Computed values

Formula, Space group, Theory, Formation energy [eV per atom], lab value
monoclinic CsTlSiSe3, C2/m, r2SCAN+rVV10, -0.88, -
monoclinic BaFeTeO6, C2, r2SCAN, -1.79, -
monoclinic Ca3Mo2O7, Cc, r2SCAN+U+rVV10, -2.75, -
Pb6WO6(BO3)2, Cmcm, r2SCAN+rVV10, -1.87, -
trigonal Er3AsS2, P-3m1, r2SCAN, -2.11, -
trigonal KAlMo2O8 (potassium aluminium molybdate), P-3m1, r2SCAN, -2.44, -
triclinic KSn(SO4)F, P-1, r2SCAN+rVV10, -1.96, -
hexagonal Sc6RuTe2, P-62m, r2SCAN, -0.79, -
orthorhombic Sr2Ag5Zn5, Pmmm, r2SCAN, -0.21, -
monoclinic Dy2O2(SO4) (dysprosium oxysulfate), C2/c, r2SCAN+rVV10, -3.04, -
aragonite-type lanthanum orthoborate, -, HSE06+D3, -3.28, -
orthorhombic Sc3Ni4Ge4, Immm, r2SCAN, -0.77, -
nitratine (NaNO3), R-3c, HSE06, -0.93, formation enthalpy -467.9 kJ/mol (298 K)
AgNb2Te4, Pm, r2SCAN+rVV10, -0.45, -
rhombohedral Gd6IrO12, R-3, r2SCAN, -3.15, -
La6IrO12, R-3, r2SCAN, -3.13, -
CaFe2O4-type BaLa2O4, -, r2SCAN, -3.43, -
hexagonal Ti5Sn3, P63/mcm, r2SCAN+rVV10, -0.42, -
orthorhombic CaLu2O4, Pnma, r2SCAN, -3.65, -
Sr3Nb2O8, R-3m, r2SCANh, -3.15, -
tetragonal SrTe2, I4/mcm, r2SCAN+rVV10, -1.34, -
orthorhombic BaTa2O6 (barium metatantalate), Pbam, HSE06, -3.12, -
rhombohedral SmGa3(BO3)4, R32, r2SCAN, -2.59, -
NaCu3TiSe4, P-43m, HSE06, -0.85, -